DFT results

Formula; System; Method; Remark; Result
low-density a-InGaZnO4 model with ρ = 5.53 g·cm⁻³; In atom (bonded to 5 O at 2.03 to 2.40 Å), undefected host, quenched structure no. 1; LAK on r2SCAN geometries; "such values missed their lab check, which had only other elements; a learned potential made the glass; the sign means little, as η is near 1"; ¹¹⁵In nuclear quadrupole coupling constant (C_Q) 253 MHz
amorphous In-Ga oxide (In:Ga = 3:1); In atom (bonded to 6 O at 2.08 to 2.46 Å), defect-free, quenched sample 2; DFT (r2SCAN); "such values missed their lab check, which had only other elements; a learned potential made the glass"; "¹¹⁵In nuclear quadrupole coupling constant (C_Q) -253 MHz; electric-field-gradient (EFG) asymmetry η 0.34"
In-Ga-Zn oxide (amorphous, 3:1:2 metal atomic ratio); "In atom (bonded to 5 O; 3.09 Å from the defect) at interstitial H (charge -1; as H on metal; nearest metals In at 1.7 Å, In at 3.1 Å, In at 3.3 Å, Ga at 3.6 Å and Zn at 3.7 Å)"; LAK on r2SCAN geometries; "such values missed their lab check, which had only other elements; a learned potential made the glass; usually not the lowest form at this charge"; ¹¹⁵In nuclear quadrupole coupling constant (C_Q) -224 MHz
amorphous In-Ga-Zn oxide (In:Ga:Zn = 4:2:3); "In atom (bonded to 5 O; to 6 O without the defect; 2.54 Å from the defect) at an O vacancy (charge 0; the missing O was bonded to 3 In and 1 Zn; nearest metals In at 1.8 Å, Zn at 1.8 Å, In at 2.5 Å, In at 3.1 Å and Zn at 3.6 Å)"; LAK on r2SCAN geometries; "such values missed their lab check, which had only other elements; a learned potential made the glass"; ¹¹⁵In nuclear quadrupole coupling constant (C_Q) -155 MHz
amorphous In-Ga-Zn oxide (In:Ga:Zn = 2:1:1); "In atom (bonded to 6 O; 3.88 Å from the defect) at interstitial H (charge -1; as H on metal; nearest metals In at 1.9 Å, In at 2.0 Å, Ga at 3.2 Å, Ga at 3.3 Å and In at 3.3 Å)"; HSE06 on r2SCAN geometries; "such values missed their lab check, which had only other elements; a learned potential made the glass; usually not the lowest form at this charge"; ¹¹⁵In nuclear quadrupole coupling constant (C_Q) 332 MHz
In-Ga-Zn oxide (amorphous, 5:1:3 metal atomic ratio); "In atom (with a share of the trapped electrons; neighbours O at 2.11, 2.16, 2.25 and 2.41 Å; nearest metal In at 2.87 Å; 3.38 Å from the defect) at interstitial H (charge -1; as a hydroxyl; nearest metals Zn at 2.6 Å, In at 2.8 Å, In at 2.9 Å, In at 3.1 Å and In at 3.1 Å)"; HSE06 on r2SCAN geometries; "such values missed their lab check, which had only other elements; a learned potential made the glass; metals trap two of the electrons, and in HSE06 such forms are almost never as stable as charge +1; includes a lasting rearrangement of the glass; the sign means little, as η is near 1"; "¹¹⁵In nuclear quadrupole coupling constant (C_Q) 218 MHz; electric-field-gradient (EFG) asymmetry η 0.98"